A sheet of Ga2TeSe (P3m1) (1 layer) was studied in DFT-LDA (remark: doubtful), where its electron affinity equals 4.31 eV.
The (100) surface of CoNiAl2 (Pmma) (4.0 Å film) was studied in GGA-PBE (remark: doubtful: the average over energy may be far from the value at the Fermi level itself, and can even change the other way), where its DOS near E_F (about ±0.2 eV) equals 0.798 states/eV per atom.
Si2CGe (P3m1) was studied in DFT-LDA, where its DOS near E_F (about ±0.4 eV) equals 0.209 states/eV per atom.
Zn substituting for In (site 3 of 3) in InGaP2 (P3m1) (1 in 9) was studied in GGA-PBE, where its a equals 4.033 Å, its lattice parameter c equals 19.83 Å, its ⟨d⟩ from the doped site to its 4 NNs equals 2.378 Å and its relative change in volume per atom equals -1.699 %.
Within GGA-PBEsol, a film with its surfaces parallel to the (101) planes of Al-Cu compound Al2Cu (thickness ≈ 10 Å, Ir substituted for the outermost Cu) (remark: doubtful) is found to have a DOS near E_F (about ±0.2 eV) of 0.363 states/eV per atom.
the Cd3SSeTe (11-20) surface (P3m1) (6.5-Å-thick slab) was studied in HSE06 hybrid DFT, where its calculated bandgap energy equals 2.42 eV.
Within GGA-PBEsol, a neutral Al antisite on the In site in CdInAlO4 (cadmium indium aluminum oxide) (R3m) (28-atom supercell) is found to have an average outward movement of the atoms coordinating the defect site of -0.181 Å and a largest displacement of a host atom of 0.195 Å.
A neutral vacancy on the B sublattice (site 2 of 4) in WFe2B3 (tungsten iron boride) (Amm2) (relative to the pure elements, supercell of 36 atoms) was studied in GGA-PBE, where its energy of formation equals 0.81 eV.